Simulation summary

* BaTiS$_{3}$ in P6$_{3}$mc: r2SCAN+rVV10 mass per unit volume 4.07 g cm⁻³, formation energy with respect to competing phases 6 meV atom⁻¹, cohesion energy 5.25 eV atom⁻¹
* LiRa$_{2}$IO$_{6}$ in Fm$\bar{3}$m: r2SCAN mass per unit volume 7.70 g cm⁻³, formation energy with respect to competing phases -24 meV atom⁻¹, cohesion energy 4.22 eV atom⁻¹
* NaMn$_{2}$Cl$_{6}$ in C2: r2SCAN mass per unit volume 2.93 g cm⁻³, cohesion energy 3.25 eV atom⁻¹, density of states at the Fermi energy 0.183 per eV per atom
* CeGeO4 in I41/a: r2SCAN+U mass per unit volume 6.35 g cm⁻³, formation energy with respect to competing phases 22 meV atom⁻¹
* LaMgNi$_{4}$H$_{7}$ in F$\bar{4}$3m: r2SCAN mass per unit volume 5.93 g cm⁻³, formation energy with respect to competing phases 105 meV atom⁻¹, cohesion energy 3.40 eV atom⁻¹, density of states at the Fermi energy 0.33 per eV per atom
* Ra2LaBiO6 in R-3: r2SCAN mass per unit volume 8.45 g cm⁻³, cohesion energy 5.17 eV atom⁻¹
* KCr$_{3}$S$_{5}$ in C2/m: r2SCAN mass per unit volume 3.43 g cm⁻³, formation energy with respect to competing phases -10 meV atom⁻¹, cohesion energy 4.08 eV atom⁻¹
* Na$_{8}$Fe$_{3}$S$_{8}$ in C2: r2SCAN mass per unit volume 2.48 g cm⁻³, cohesion energy 3.52 eV atom⁻¹
* CaBeF$_{4}$ in I$\bar{4}$2m: PBE mass per unit volume 2.84 g cm⁻³, formation energy with respect to competing phases 37 meV atom⁻¹, cohesion energy 5.29 eV atom⁻¹
* TmLuO$_{3}$ in R32: PBEsol mass per unit volume 9.67 g cm⁻³
* CaHfO3 in Cmcm: r2SCAN mass per unit volume 7.12 g cm⁻³, formation energy with respect to competing phases 65 meV atom⁻¹, cohesion energy 6.98 eV atom⁻¹
* monoclinic SiIF3 in P21/m: r2SCAN+D4 mass per unit volume 3.22 g cm⁻³, formation energy with respect to competing phases 30 meV atom⁻¹
* NbCoSn in F-43m: PBE mass per unit volume 8.46 g cm⁻³, cohesion energy 5.38 eV atom⁻¹ [expt.: density = 8.54 g/cm³ (MgAgAs type, X-ray density)]
* YCo$_{2}$NiB$_{2}$ in Cmmm, treated as non-magnetic: r2SCAN mass per unit volume 7.38 g cm⁻³, cohesion energy 5.54 eV atom⁻¹, density of states at the Fermi energy 0.323 per eV per atom
* SrMoSiO$_{5}$ in C2/c: r2SCAN+U mass per unit volume 4.72 g cm⁻³, formation energy with respect to competing phases 2 meV atom⁻¹
* Sr$_{2}$RuCu$_{3}$As$_{4}$ in C222: r2SCAN mass per unit volume 6.47 g cm⁻³, formation energy with respect to competing phases 120 meV atom⁻¹, cohesion energy 3.88 eV atom⁻¹, density of states at the Fermi energy 0.47 per eV per atom